Formula, Space group, Case, Theory, Result
Li7VAs4, C2/c, shear strain of +3.6% between the [100] and [010] directions, DFT (PBEsol), elastic strain energy 1.924 meV/atom; stress in shear 0.966 GPa
rhombohedral LaGaO3, -, "+1.5% [0001] uniaxial strain, lateral dimensions fixed", r2SCAN+D4, elastic strain energy 2.703 meV/atom; longitudinal stress in uniaxial tension (+) or compression (−) 4.866 GPa